Simulation summary

crystal & symmetry & system & method & result \\
\hline
Mo & Im$\bar{3}$m & random distribution of S on the Mo sublattice, 6.0 per 100 lattice sites & r2SCAN on PBEsol geometries & rough share of the projected density of states at the Fermi level (on Mo) 98 %; rough share of the projected density of states at the Fermi level (on S) 2 % \\
CoSi2 & Fm-3m & randomly placed Co atoms on Si sites, 12.1 per 100 lattice sites, or 18% of the Si sites, begun with parallel moments & DFT (PBEsol) & rough share of the projected density of states at the Fermi level (on Co) 93 %; rough share of the projected density of states at the Fermi level (on Si) 7 % \\